First-principles data

We ran transition-state theory on r2SCAN+rVV10 (no better than guessing on published processes) on the initial uptake of bis(cyclopentadienyl)dimethylhafnium after the inhibitor acetic acid (100 Pa; a full layer wherever it stays) on bare tungsten(110) versus amorphous SiO2, OH coverage 4.1 nm⁻² (precursor partial pressure 10 Pa) (remark: this method missed its lab check on sticking probabilities; first steps on ideal surfaces, not a film's selectivity; one patch of a glass that a learned potential made; the limits are for a further step that takes 1 s or no time; the slab has a lower form; this approach missed its lab check on selectivity; uptake on SiO2 may be too low; uptake on W(110) may be too low) and found that its lower limit of log_10[R_uptake(W(110))/R_uptake(SiO2)] at 150 °C is -74.7, its lower limit of log_10[R_uptake(W(110))/R_uptake(SiO2)] at 250 °C is -60.8, its upper bound on log10 of the uptake-rate ratio, W(110) to SiO2, at 150 °C is -69.5 and its upper bound on log10 of the uptake-rate ratio, W(110) to SiO2, at 250 °C is -56.6.